Computed values

amorphous Si3N4 with 4.3 NH2 and 4.3 NH per nm², etch step (*N)2(*NH)Si(NH2) + HF(g) → (*N)(*NH)SiF(NH2) + *NH (HF breaking the Si-N back bond (to *N), with a neighbouring group of the surface as the proton's relay), at the Si that starts bonded to N at 1.71, N at 1.71, N at 1.81 and N at 1.85 Å, whose 1.85 Å bond breaks, 1.16 nm² cell
functional: transition-state theory on RPBE//r2SCAN+rVV10
remark: r2SCAN+rVV10 missed its lab check on barriers; a higher saddle may lie on the way; its edge-sharing tetrahedra may be unusually reactive; one patch of a glass that a learned potential made; one site of one small amorphous model; the saddle covers only a later part of the step; the surface is metastable, as it has a lower form
decadic logarithm of the barrier-crossing frequency per vacant site in s⁻¹ from the gas at 1 Torr and 250 °C: -3.7
decadic logarithm of the barrier-crossing frequency per vacant site in s⁻¹ from the gas at 1 Torr and 600 °C: -1.6
log₁₀ k at 25 °C from an intermediate, k in s⁻¹: -3.0
log₁₀ k at 250 °C from an intermediate, k in s⁻¹: 3.8
log₁₀ k at 600 °C from an intermediate, k in s⁻¹: 7.5

H-covered Ge(111) with one adatom bound to each topmost Ge, etch step (*Ge)SiH2Cl + HCl(g) → *GeH + SiH2Cl2(g) (HCl breaking the last Si-Ge back bond), 1.25 nm² slab model
functional: transition-state theory on HSE06-D3(BJ)//r2SCAN+rVV10 with a CCSD(T) cluster correction
remark: r2SCAN+rVV10 missed its lab check on barriers
decadic logarithm of the barrier-crossing frequency per vacant site in s⁻¹ from the gas at 1 Torr and 25 °C: -23.3
decadic logarithm of the barrier-crossing frequency per vacant site in s⁻¹ from the gas at 1 Torr and 250 °C: -12.2
decadic logarithm of the barrier-crossing frequency per vacant site in s⁻¹ from the gas at 1 Torr and 600 °C: -6.2
log10 of the forward rate constant (s⁻¹) at 25 °C, starting from the adsorbed reactant: -17.2
log10 of the forward rate constant (s⁻¹) at 250 °C, starting from the adsorbed reactant: -5.0

InAs (110) surface, otherwise clean, reaction AsH3(g) + CH3* → AsH2* + CH4(g) (exchange with a surface group; the molecule's H atom bonds to the surface group's C atom, and the rest of the molecule stays on the surface) at a surface In atom, neighbouring As capped by H, 1.57 nm² simulation cell
functional: transition-state theory on RPBE//r2SCAN+rVV10
remark: not checked against measurements
log10 of the number of barrier crossings per second per free site from the gas at 1 Torr, 400 °C: -5.8
log10 of the number of barrier crossings per second per free site from the gas at 1 Torr, 550 °C: -4.4
log10 of the number of barrier crossings per second per free site from the gas at 1 Torr, 700 °C: -3.4

Si(100)-(2×1) surface with every surface dimer terminated by one Br per atom, etch step (*Si)2(*SiBr)SiBr + H(g) → (*Si)(*SiBr)SiHBr + *Si• (H• breaking the Si-Si back bond), A = 1.18 nm² per surface cell
functional: transition-state theory on HSE06-D3(BJ)//r2SCAN+rVV10 with a ωB97M-V cluster correction
remark: r2SCAN+rVV10 missed its lab check on barriers; semilocal DFT tends to lower or remove radicals' barriers; the saddle may be that of another motion
common logarithm of the reaction frequency per free site in s⁻¹ at 25 °C, gas supplied at 1 Torr: 3.4
common logarithm of the reaction frequency per free site in s⁻¹ at 250 °C, gas supplied at 1 Torr: 4.2
common logarithm of the reaction frequency per free site in s⁻¹ at 600 °C, gas supplied at 1 Torr: 4.6

α-cristobalite SiO2(101) with 4.9 NH2 per nm², etch step (*O)3SiF + HF(g) → (*O)2SiF2 + *OH (HF breaking the Si-O back bond), 1.63 nm² cell
functional: transition-state theory on RPBE//r2SCAN+rVV10
remark: r2SCAN+rVV10 missed its lab check on barriers; the surface is metastable, as it has a lower form
decadic logarithm of the barrier-crossing frequency per vacant site in s⁻¹ from the gas at 1 Torr and 25 °C: -16.9
decadic logarithm of the barrier-crossing frequency per vacant site in s⁻¹ from the gas at 1 Torr and 250 °C: -8.6
decadic logarithm of the barrier-crossing frequency per vacant site in s⁻¹ from the gas at 1 Torr and 600 °C: -4.1
log10 of the forward rate constant (s⁻¹) at 25 °C, starting from the adsorbed reactant: -13.4
log10 of the forward rate constant (s⁻¹) at 250 °C, starting from the adsorbed reactant: -2.4
log10 of the forward rate constant (s⁻¹) at 600 °C, starting from the adsorbed reactant: 3.5

Si0.5Ge0.5(100) with mixed Si-OH/Ge-H dimer termination, on alternate sides of the row, etch step (*GeH)(*Si)2Si(OH) + HBr(g) → (*GeH)(*Si)SiBr(OH) + *SiH (HBr breaking the Si-Si back bond), Si site with starting neighbours O 1.66 Å, Si 2.35 Å, Si 2.37 Å, Ge 2.47 Å, cell area 1.22 nm²
functional: transition-state theory on rev-vdW-DF2//r2SCAN+rVV10
remark: r2SCAN+rVV10 missed its lab check on barriers; a lower path may exist; one random arrangement of the alloy; other bonds change too
common logarithm of the reaction frequency per free site in s⁻¹ at 25 °C, gas supplied at 1 Torr: -12.1
common logarithm of the reaction frequency per free site in s⁻¹ at 250 °C, gas supplied at 1 Torr: -5.7
common logarithm of the reaction frequency per free site in s⁻¹ at 600 °C, gas supplied at 1 Torr: -2.2
base-10 logarithm of the forward rate constant in s⁻¹ at 25 °C, with the adsorbed state as the initial state: -8.6
base-10 logarithm of the forward rate constant in s⁻¹ at 250 °C, with the adsorbed state as the initial state: 0.5
base-10 logarithm of the forward rate constant in s⁻¹ at 600 °C, with the adsorbed state as the initial state: 5.4

diamond(100)-(2×1), with one H on each dimer atom, etch step H2O2(g) → H2O (near the surface, with no covalent bond to it) + O (on a further C and a further H), with the surface's C-H parted (the first reaction of H2O2 near the C-C dimer bond of (*C)2(*CH)CH), 1.01 nm² cell
functional: transition-state theory on RPBE//r2SCAN+rVV10
remark: r2SCAN+rVV10 missed its lab check on barriers; another bond may react more easily
common logarithm of the reaction frequency per free site in s⁻¹ at 25 °C, gas supplied at 1 Torr: -18.7
common logarithm of the reaction frequency per free site in s⁻¹ at 250 °C, gas supplied at 1 Torr: -9.2
common logarithm of the reaction frequency per free site in s⁻¹ at 600 °C, gas supplied at 1 Torr: -3.9

hydroxylated β-Ga2O3(010), with 5.8 terminal OH and 5.8 bridging OH per nm², reaction O-InMe(dmp)* + H2O → O-In(OH)(dmp)* + CH4 (co-reactant's ligand exchange; following O-H* + InMe2(dmp) → O-InMe(dmp)* + CH4; the grafted In is bonded to two OH of the surface; dmp = 3-dimethylaminopropyl), 1.37 nm² cell
functional: transition-state theory on r2SCAN+rVV10
remark: this method missed its lab check on barriers; a higher saddle may lie on the way; the barrier may be largely the molecule's release from another site
log10 of the number of barrier crossings per second per free site from the gas at 1 Torr, 200 °C: -3.3
log10 of the number of barrier crossings per second per free site from the gas at 1 Torr, 300 °C: -2.5
log10 of the number of barrier crossings per second per free site from the gas at 1 Torr, 400 °C: -2.0
base-10 logarithm of the rate constant (s⁻¹) at 100 °C, with the adsorbed state as the initial state: -4.5
base-10 logarithm of the rate constant (s⁻¹) at 200 °C, with the adsorbed state as the initial state: -1.0
base-10 logarithm of the rate constant (s⁻¹) at 300 °C, with the adsorbed state as the initial state: 1.2

β-phase ZrF4(100), ligand transfer F* + In(CH3)3 → CH3* + InF(CH3)2, which hands CH3 to a top Zr atom (originally bonded to 6 F), A = 1.54 nm² per surface cell
functional: transition-state theory on RPBE//r2SCAN+rVV10
remark: r2SCAN+rVV10 missed its lab check on barriers; a lower path may exist; the products lie above the transition state
common logarithm of the reaction frequency per free site in s⁻¹ at 150 °C, gas supplied at 1 Torr: -11.6
common logarithm of the reaction frequency per free site in s⁻¹ at 250 °C, gas supplied at 1 Torr: -9.7
common logarithm of the reaction frequency per free site in s⁻¹ at 350 °C, gas supplied at 1 Torr: -8.4

hydroxylated bixbyite In2O3(111) (3.4 bridging OH nm⁻²), reaction O-H* + SnI4 → O-SnI3* + HI (first ligand exchange), lateral cell area of 1.78 nm²
functional: transition-state theory on RPBE//r2SCAN+rVV10
remark: r2SCAN+rVV10 missed its lab check on barriers; a lower path may exist; the saddle may be that of another motion
log10 of the number of barrier crossings per second per free site from the gas at 1 Torr, 200 °C: -15.8
log10 of the number of barrier crossings per second per free site from the gas at 1 Torr, 300 °C: -12.9
log10 of the number of barrier crossings per second per free site from the gas at 1 Torr, 400 °C: -10.8

clean GaP(001)-2×4 mixed-dimer model, reaction H2S(g) → SH* + H* (dissociative adsorption; SH goes to the Ga atom and H to the P atom) at the two atoms of one dimer (bare Ga and bare P), lateral cell size 2.36 nm²
functional: transition-state theory on HSE06-D3(BJ)//r2SCAN+rVV10
remark: r2SCAN+rVV10 missed its lab check on barriers
log10 of the number of barrier crossings per second per free site from the gas at 1 Torr and 400 °C: 4.6
log10 of the number of barrier crossings per second per free site from the gas at 1 Torr and 550 °C: 4.3
log10 of the number of barrier crossings per second per free site from the gas at 1 Torr and 700 °C: 4.1
log_10 k(400 °C) for barrier crossing by the adsorbed reactant (k in s⁻¹): 10.3
log_10 k(550 °C) for barrier crossing by the adsorbed reactant (k in s⁻¹): 10.6
log_10 k(700 °C) for barrier crossing by the adsorbed reactant (k in s⁻¹): 10.9

clean InSb (110) facet, reaction Zn(CH3)2(g) → ZnCH3* + CH3* (dissociative adsorption; ZnCH3 goes to the Sb atom and CH3 to the In atom) at two bonded surface atoms (bare In and bare Sb), lateral cell area of 1.80 nm²
functional: transition-state theory on HSE06-D3(BJ)//r2SCAN+rVV10
remark: r2SCAN+rVV10 missed its lab check on barriers; a lower path may exist
log10 of the number of barrier crossings per second per free site from the gas at 1 Torr, 300 °C: 3.6
log10 of the number of barrier crossings per second per free site from the gas at 1 Torr, 400 °C: 3.4
log10 of the number of barrier crossings per second per free site from the gas at 1 Torr, 500 °C: 3.2
base-10 logarithm of the rate constant (s⁻¹) at 300 °C, with the adsorbed state as the initial state: 7.4
base-10 logarithm of the rate constant (s⁻¹) at 400 °C, with the adsorbed state as the initial state: 8.2
base-10 logarithm of the rate constant (s⁻¹) at 500 °C, with the adsorbed state as the initial state: 8.8

clean a-Al2O3, ligand transfer O* + CF4 → O-CF3* + F*, which hands F to a top Al atom (originally bonded to 3 O), A = 1.11 nm² per surface cell
functional: transition-state theory on rev-vdW-DF2//r2SCAN+rVV10
remark: not checked against measurements; one patch of a glass that a learned potential made
common logarithm of the reaction frequency per free site in s⁻¹ at 150 °C, gas supplied at 1 Torr: -11.8
common logarithm of the reaction frequency per free site in s⁻¹ at 250 °C, gas supplied at 1 Torr: -9.1
common logarithm of the reaction frequency per free site in s⁻¹ at 350 °C, gas supplied at 1 Torr: -7.2
base-10 logarithm of the forward rate constant in s⁻¹ at 150 °C, with the adsorbed state as the initial state: -3.3
base-10 logarithm of the forward rate constant in s⁻¹ at 250 °C, with the adsorbed state as the initial state: -0.4
base-10 logarithm of the forward rate constant in s⁻¹ at 350 °C, with the adsorbed state as the initial state: 1.6

otherwise H-covered 3C-SiC(001)-2×1, reaction SiCl2(g) + CH3* → CH2(SiHCl2)* (insertion in a surface bond) at a surface Si atom, a neighbouring Si bears H, 1.52 nm² cell
functional: transition-state theory on RPBE//r2SCAN+rVV10
remark: not checked against measurements
log10 of the number of barrier crossings per second per free site from the gas at 1 Torr, 1100 °C: -5.9
log10 of the number of barrier crossings per second per free site from the gas at 1 Torr, 1350 °C: -4.6
log10 of the number of barrier crossings per second per free site from the gas at 1 Torr, 1600 °C: -3.6

GaAs (001) (clean, c(4x4) alpha phase), reaction H2O(g) → OH* + H* (dissociative adsorption; OH goes to the Ga atom and H to the As atom) at the two atoms of one dimer (bare Ga and bare As), central dimer of the block, 1.28 nm² surface cell
functional: transition-state theory on r2SCAN+rVV10
remark: this method missed its lab check on barriers
log10 of the number of barrier crossings per second per free site from the gas at 1 Torr, 400 °C: -1.7
log10 of the number of barrier crossings per second per free site from the gas at 1 Torr, 550 °C: -0.9
log10 of the number of barrier crossings per second per free site from the gas at 1 Torr, 700 °C: -0.3
base-10 logarithm of the rate constant (s⁻¹) at 400 °C, with the adsorbed state as the initial state: 3.0
base-10 logarithm of the rate constant (s⁻¹) at 550 °C, with the adsorbed state as the initial state: 4.7
base-10 logarithm of the rate constant (s⁻¹) at 700 °C, with the adsorbed state as the initial state: 5.8

chlorine-terminated m-HfO2(-111) with a Cl surface density of 9.2 nm⁻², ligand transfer Cl* + Hdmae → dmae* + HCl (dmae = 2-dimethylaminoethoxide), which hands dmae to a top Hf atom (originally bonded to 4 O and 3 Cl), A = 1.31 nm² per surface cell
functional: transition-state theory on rev-vdW-DF2//r2SCAN+rVV10
remark: r2SCAN+rVV10 missed its lab check on barriers; a lower path may exist; includes the strain of a crowded layer
common logarithm of the reaction frequency per free site in s⁻¹ at 150 °C, gas supplied at 1 Torr: -6.1
common logarithm of the reaction frequency per free site in s⁻¹ at 250 °C, gas supplied at 1 Torr: -5.0
common logarithm of the reaction frequency per free site in s⁻¹ at 350 °C, gas supplied at 1 Torr: -4.2
base-10 logarithm of the forward rate constant in s⁻¹ at 150 °C, with the adsorbed state as the initial state: 0.7
base-10 logarithm of the forward rate constant in s⁻¹ at 250 °C, with the adsorbed state as the initial state: 3.1
base-10 logarithm of the forward rate constant in s⁻¹ at 350 °C, with the adsorbed state as the initial state: 4.7